crystal  symmetry  method  remark  energy of mixing from Pt and Ir in the Fm-3m structure [meV/atom]
Pt3Ir  No. 221  LDA  doubtful: it includes the strain energy of another functional's geometry  82.34
PtIr3  No. 221  LDA  doubtful: it includes the strain energy of another functional's geometry  95.27